DFT results

When a substitutional vanadium impurity at the indium site in ordered In0.75Al0.25As [P-43m] (ordered compound, μi set to the pure elements) is calculated with r²SCAN+rVV10 with HSE06 band edges (remark: not checked against measurements), the formation energy for EF in the middle of the band gap is 0.61 eV and the most stable charge state with the Fermi level at midgap is 0.00 e.